Calculated properties

MACE-MPA-0 (machine-learned potential) run on Fe5Co2 (R-3m) finished: shear modulus (VRH average) = 104.5 GPa, Hill-averaged Young's modulus = 269.8 GPa, C11 = 382.4 GPa, C12 = 150.7 GPa, C13 = 118.6 GPa, C33 = 391.3 GPa
r2SCAN run on rhombohedral YFrS2 (R-3m, No. 166) finished: shear modulus (VRH average) = 27.11 GPa, Hill-averaged Young's modulus = 67.67 GPa, C11 = 84.17 GPa, C12 = 23.71 GPa, C13 = 24.01 GPa, C33 = 91.36 GPa
PET-MAD-S 1.6 (machine-learned potential) run on tetragonal Ir5VNb4 (P4/mmm, No. 123) finished: shear modulus (VRH average) = 88.19 GPa, Hill-averaged Young's modulus = 235.6 GPa, C11 = 355.4 GPa, C12 = 177.3 GPa, C13 = 163.3 GPa, C33 = 441.6 GPa
PET-OMAD-S (machine-learned potential) run on In4PAsBi2 (Amm2) finished: shear modulus (VRH average) = 16.77 GPa, Hill-averaged Young's modulus = 44.72 GPa, largest normal-mode wavenumber at the simulation cell's Brillouin-zone center = 274.1 1/cm, VRH Poisson's ratio = 0.333, vL (polycrystal) = 3.238 km/s, polycrystalline shear wave velocity = 1.621 km/s
PET-OMat-S (machine-learned potential) run on orthorhombic Sc8C2BiPb3 (Amm2, No. 38) finished: shear modulus (VRH average) = 40.91 GPa, Hill-averaged Young's modulus = 103.1 GPa, largest normal-mode wavenumber at the simulation cell's Brillouin-zone center = 553.2 1/cm, ΔH_mix relative to Sc4CPb2 (I4/mmm) and Sc4CBi2 (I4/mmm) = -7.868 meV/atom, VRH Poisson's ratio = 0.261, vL (polycrystal) = 4.391 km/s
MACE-MPA-0 (machine-learned potential) run on orthorhombic Zn3Pt (Pmmn, No. 59) finished: shear modulus (VRH average) = 39.83 GPa, Hill-averaged Young's modulus = 107.9 GPa, VRH Poisson's ratio = 0.354, vL (polycrystal) = 3.959 km/s, polycrystalline shear wave velocity = 1.879 km/s, elastic-constant Debye temperature TD = 258.7 K
BEEF-vdW run on SiGeBi2Te6 (P31m) finished: shear modulus (VRH average) = 6.56 GPa, Hill-averaged Young's modulus = 16.34 GPa, largest normal-mode wavenumber at the simulation cell's Brillouin-zone center = 382.9 1/cm, VRH Poisson's ratio = 0.246
r2SCAN run on orthorhombic BiAlO4 (Cmmm, No. 65) finished: shear modulus (VRH average) = 101.3 GPa, Hill-averaged Young's modulus = 259.1 GPa, VRH Poisson's ratio = 0.278, vL (polycrystal) = 6.666 km/s, polycrystalline shear wave velocity = 3.696 km/s, elastic-constant Debye temperature TD = 548.0 K